Calculated properties

Ge substituting for As (4-fold site) in La2Rh4NiAs3 in C222 (1 in 9) was studied in AM05, where its density of states within about 0.4 eV of the Fermi level equals 0.852 states/eV per atom, its spin polarisation near the Fermi level equals -4.06 %, its net spin moment of the cell equals 0.880 μB and its largest spin moment on one atom equals 0.204 μB. Zn incorporated on the Ga sublattice in rhombohedral Sc4Pd2AuGa in R-3m (1 of 4 replaced) was studied in DFT (r2SCAN), where its density of states within about 0.4 eV of the Fermi level equals 0.654 states/eV per atom. hexagonal HfPdGa in P-62c was studied in MGGAC, where its density of states within about 0.4 eV of the Fermi level equals 0.395 states/eV per atom. Within rev-vdW-DF2, hexagonal Sc10Ge3Te3 in P-62m is found to have a density of states within about 0.4 eV of the Fermi level of 0.827 states/eV per atom. Within TM, As incorporated on the Ge sublattice in rhombohedral Mg2YCu2Ge2 in R-3m (1 of 14 replaced) is found to have a density of states within about 0.4 eV of the Fermi level of 0.227 states/eV per atom. A neutral Sb vacancy in monoclinic La4SbAs2Te in P2/m (32 atoms per supercell) was studied in r2SCAN+D3(BJ), where its density of states within about 0.4 eV of the Fermi level equals 0.425 states/eV per atom. LaRh2Si2 in Fmmm was studied in LDA (VWN), where its density of states within about 0.4 eV of the Fermi level equals 0.535 states/eV per atom. Within DFT (PBEsol), a neutral Ru-on-Ti antisite in tetragonal Ti2RuB2 in P4/mbm (30 atoms per supercell) is found to have a density of states within about 0.4 eV of the Fermi level of 0.419 states/eV per atom. Within DFT (LDA), Bi incorporated on the Mo sublattice in trigonal molybdenum mononitride in P3m1 (1 of 18 replaced) is found to have a density of states within about 0.4 eV of the Fermi level of 0.526 states/eV per atom. Sr2IrPt3Ge4 in P-4m2 was studied in optPBE-vdW, where its density of states within about 0.4 eV of the Fermi level equals 0.464 states/eV per atom. tetragonal ordered Ta1.5Nb1.5Co2Cu in I4/mmm was studied in BEEF-vdW, where its density of states within about 0.4 eV of the Fermi level equals 1.041 states/eV per atom. Within DFT (PBEsol), a neutral Ge vacancy (next to 3 Ge and 1 Si) in orthorhombic ordered Sn0.125Ge0.625Si0.25 in Pmm2 (32 atoms per supercell) is found to have a density of states within about 0.4 eV of the Fermi level of 0.249 states/eV per atom. Within DFT (PBEsol), a neutral Y vacancy (site 1 of 2) in monoclinic Y6As5S in C2/m (36 atoms per supercell) is found to have a density of states within about 0.4 eV of the Fermi level of 0.194 states/eV per atom. tetragonal Eu4Zn7CuGa8 in I-42m was studied in hybrid DFT (HSE06) (remark: not the ground state; doubtful), where its density of states within about 0.4 eV of the Fermi level equals 0.346 states/eV per atom. cubic ZnPb3Si2 in Pn-3m was studied in rSCAN (remark: doubtful), where its density of states within about 0.4 eV of the Fermi level equals 0.477 states/eV per atom. Within HSEsol, Bi incorporated on the Hg sublattice in orthorhombic Ag2HgSnSe2Te2 in Fmm2 (1 of 4 replaced) is found to have a density of states within about 0.4 eV of the Fermi level of 0.111 states/eV per atom.